DFT results

When Na$_3$NbO$_4$ (sodium orthoniobate) in P1 is calculated with r2SCAN, of the electrons alone, at long wavelengths, the refractive index n is 1.738 and the birefringence Δn is 0.081.